Simulation summary

wurtzite-stannite Ag₂ZnGeS₄ / DFT (r2SCAN) / static relative permittivity 9.0